| Compound | Case | Method | Remark | Result |
|---|---|---|---|---|
| SiCl2F2 adsorbed on the (111) facet of NiSi2 with Si as the terminating layer | - | optB88-vdW//rev-vdW-DF2 | the same calculation in rev-vdW-DF2 missed its lab check | adsorption energy E_ads (negative = bound) -0.42 eV; formation energy w.r.t. HF(g) + SiH4(g) + HCl(g) + H2(g) -4.71 eV |
| CF2 adsorbed on hydroxylated monoclinic HfO2(-111), with 2.3 terminal OH and 2.3 bridging OH per nm² | coverage 0.76 per nm², intact | RPA+rSE@PBEsol//r2SCAN+rVV10 | not checked against measurements; at best metastable, as a reacted form is lower in r2SCAN+rVV10; a bond of the surface opens | adsorption energy (negative if bound) -1.36 eV |
| atomic Cl adsorbed on AlN(10-10), with one OH on each top Al and one H on each top N | coverage 1.08 per nm² | RPBE-D3//r2SCAN+rVV10 | not checked against measurements; the surface is metastable, as it has a lower form | adsorption energy (negative if bound) -0.78 eV; ΔE_ads relative to ½ Cl2(g) 0.52 eV |
| dicobalt hexacarbonyl tert-butylacetylene adsorbed on Si(100)-(2×1), with one H on each dimer atom | not dissociated, surface concentration 0.42E14 cm-2 | RPBE-D3//r2SCAN+rVV10 | not checked against measurements | adsorption energy (negative if bound) -0.56 eV |
| Al(CH3)2Cl adsorbed on Al-terminated θ-CuAl2(001) precovered with 8.2 Cl per nm² | 1.46 nm² cell | RPBE//rev-vdW-DF2 | the same calculation in rev-vdW-DF2 missed its lab check on clean surfaces; the surface itself rearranges | adsorption energy E_ads (negative = bound) 0.29 eV |
| ring species cyclo[CH(CH3)CH2CH2CH2CH2] adsorbed on Si-terminated PtSi(011), axes ordered b < a < c | - | r2SCAN+rVV10//rev-vdW-DF2 | the same calculation in rev-vdW-DF2 missed its lab check | adsorption energy E_ads (negative = bound) -0.57 eV; formation energy (reference species: CH4(g), H2(g)) 3.99 eV |
| SiCl4 adsorbed on a bare Si0.5Ge0.5(100) slab, p(2×2), dimers buckled | not dissociated, surface concentration 0.82E14 cm-2 | rev-vdW-DF2//r2SCAN+rVV10 | the same calculation in r2SCAN+rVV10 missed its lab check; one random arrangement of the alloy; at best metastable, as a reacted form is lower in r2SCAN+rVV10 | adsorption energy (negative if bound) -0.43 eV |
| NH3 adsorbed on Ir(111) precovered with 1.9 (EtCp) per nm² | 1.61 nm² cell | optB88-vdW//rev-vdW-DF2 | the same calculation in rev-vdW-DF2 missed its lab check on clean surfaces | adsorption energy E_ads (negative = bound) -0.94 eV |